When a single Sn adatom on the Ir(100) surface is calculated with DFT-PBEsol (remark: the same calculation in r2SCAN+rVV10 missed its lab check on barriers), the activation energy for adatom hopping along the easiest direction is 0.741 eV.